Compound  Symmetry  Method  Electric field gradient (EFG) Vzz at bismuth nuclei [×10²¹ V/m²]  ηQ(Bi)  Absolute value of the nuclear quadrupole coupling constant of bismuth [MHz]  Frequency of the uppermost Bi NQR line [MHz]
Ca2SnBi4  I4/mmm  r2SCAN+rVV10  -62.3  0.98  636  97.2